Computed values

Within DFT (LDA), the (010) orthorhombic Al3PAs2 surface in Cmc21, orthorhombic (10.3 Å thin film) (remark: doubtful: it includes the strain energy of another functional's geometry) is found to have a surface energy σ of 0.9 J/m².
the (010) monoclinic Rb2In2As2O surface in C2/m, monoclinic (8.6 Å thin film) was studied in MACE-MPA-0 (machine-learned potential), where its surface energy σ equals 0.4 J/m².
the (11-20) hexagonal CoCuSn2 surface in P-6m2, hexagonal (6.0 Å thin film) was studied in DFT-PBEsol, where its surface energy σ equals 1.3 J/m².
the (001) cubic IrBiTe surface in P213, cubic (16.3 Å thin film) was studied in DFT (LDA) (remark: doubtful: it includes the strain energy of another functional's geometry), where its surface energy σ equals 1.1 J/m².
Within DFT-PBEsol, the (010) monoclinic CuP4 surface in P21/c, monoclinic (7.3 Å thin film) is found to have a surface energy σ of 0.7 J/m².
the (110) tetragonal Ta3Mo2Fe surface in P4/mmm, tetragonal (8.9 Å thin film) was studied in TM (remark: doubtful: it includes the strain energy of another functional's geometry), where its surface energy σ equals 3.1 J/m².
Within rMS-RPBEl, the (110) orthorhombic YAlC surface in Cmcm, orthorhombic (6.5 Å thin film) (remark: doubtful: it includes the strain energy of another functional's geometry) is found to have a surface energy σ of 1.8 J/m².
Within DFT (r2SCAN), the (010) orthorhombic NbFeGe surface in Pnma, orthorhombic (3.8 Å thin film) (remark: doubtful: a missing or small moment may come from starting with too little spin, or none) is found to have a surface energy σ of 2.1 J/m².
the (10-10) trigonal Ba2MgF6 surface in P-3m1, trigonal (14.9 Å thin film) was studied in HSE12+SOC (remark: doubtful: it includes the strain energy of another functional's geometry), where its surface energy σ equals 0.6 J/m².
the (101) tetragonal Sc2HfRu3 surface in P4/mmm, tetragonal (12.1 Å thin film) was studied in MACE-MPA-0 (machine-learned potential), where its surface energy σ equals 2.3 J/m².
Within WC, the (010) orthorhombic Sc2InN3 surface in Pmmn, orthorhombic (6.8 Å thin film) (remark: doubtful: it includes the strain energy of another functional's geometry) is found to have a surface energy σ of 1.2 J/m².
The (11-20) surface of ZnO in R3m (4.8 Å film) was studied in PET-MAD-S 1.6 (machine-learned potential), where its surface energy σ equals 1.2 J/m².